Computed values

Crystal  Space group  Functional  Remark  Result
CrVO₂F  Cc, No. 9  r2SCAN+rVV10  -  density ρ 4.86 g/cm3; formation energy with respect to competing phases 172 meV per atom; E_coh per atom 5.51 eV atom⁻¹
FeRe₃O₁₂  I2₁3, No. 199  r2SCAN+U  the magnetic order is undecided  net magnetic moment μ 0.3 μ_B/atom
URu₂Pt  P4/mmm, No. 123  r2SCAN  -  atomic volume 16 Å³/atom
KNiCrF₆  Imma, No. 74  r2SCAN  -  enthalpy of formation -2.8 eV atom⁻¹
ScCrTe₃  Fddd, No. 70  r2SCAN  -  atomic volume 29 Å³/atom
FeZn3  Pm-3m  r2SCAN  -  atomic volume 13 Å³/atom
FeNbI₆  C2, No. 5  r2SCAN+U+rVV10  -  net magnetic moment μ 0.4 μ_B/atom
Li2OsIr3  P63/mmc  r2SCAN  -  rigidity modulus 87 GPa; Young's modulus E 225 GPa